Computed values

Crystal & System & Functional & A_iso(¹³C) [MHz] & ¹³C anisotropic hyperfine parameter b (A∥ = a + 2b) [MHz] & N↑ − N↓ in the atom's Voronoi cell [electrons] \\
\hline
cubic diamond (C) & pair made of oxygen at a substitutional site and sulfur at a substitutional site (O_C–S_C), charge +1, spin 1/2, about Cs symmetry, nucleus: C with 4 C at 1.48 to 1.55 Å, 1.48 Å from the atom with the most spin, mean of 2 alike & DD-PBE0 on HSE06 geometries & -26.1 & 1.35 & 0.001 \\